CuAl2-type chromium diantimonide, spins alternating (001) planes | DFT (LDA) (remark: doubtful: it includes the strain energy of another functional's geometry) | energy relative to the ferromagnetic start 193.7 meV per Cr atom
MnPt3 [Pm-3m], on the lattice of MnNi3 | DFT-PBEsol | net moment 0.9 μB per atom [observed: unstrained MnPt3 (Cu3Au type, Pm-3m): saturation moment per atom = 1.01 μB (0 K, ordered state)]
KFeBO3 [P212121, no. 19] | PBE+U | volume 14 Å³ per atom
FeNbTe4 [Pm, no. 6], -3% biaxial strain in the (001) plane | rev-vdW-DF2 (remark: doubtful) | energy relative to the unstrained cell 15.17 meV/atom
NaCl-type barium selenide | DFT-r2SCAN | Poisson's ratio (Hill average) 0.253 | longitudinal speed of sound in a polycrystal 3.762 km/s | transverse speed of sound in a polycrystal 2.163 km/s | elastic Debye temperature 215.2 K
CaMgPt6O8 [Pm-3, no. 200], +2% biaxial strain in the (110) plane | DFT-PBE | energy relative to the unstrained cell 4.897 meV/atom | mean in-plane stress, positive in tension 3.335 GPa
Li2GeTeO6 [R3, no. 146], -1% biaxial strain in the (11-20) plane | DFT-PBE | volume 10 Å³ per atom
FePb2TaO6 [Fm-3m, no. 225], -2% biaxial strain in the (111) plane | DFT-PBEsol | lattice constant a 7.916 Å | density 10.01 g/cm³ | mean distance to the nearest neighbour 2.133 Å | shortest distance from Pb to its first shell of neighbours 2.764 Å | longest distance from Pb to its first shell of neighbours 2.845 Å | strain normal to the (111) plane 1.643 %
alumina [Pnnm, no. 58], at 8 GPa | DFT-PBE | calculated smallest direct gap 3.711 eV [observed: Al2O3 (hR10, R-3c) at ambient pressure: band gap = 8.7 eV (ceramic, >99% purity)]
Na2Li2MnO4 [Cmcm, no. 63] | PBE+U | lattice constant a 8.959 Å | lattice constant b 7.823 Å | lattice constant c 6.472 Å
LiAg3Cl2Br2 [P4mm, no. 99], -2% uniaxial strain along [100] | PET-OMAD-S (machine-learned potential) | energy relative to the unstrained cell 0.704 meV/atom | uniaxial stress, positive in tension -0.560 GPa
ordered Ge0.5Si0.5O2 [Cc, no. 9] | revPBE | mean electron mass 0.76 electron masses